Computed values

We ran r2SCAN+D3(BJ) on SeO3 in Ama2 and found that its hole effective mass (harmonic mean over directions) is 2.364 m_e.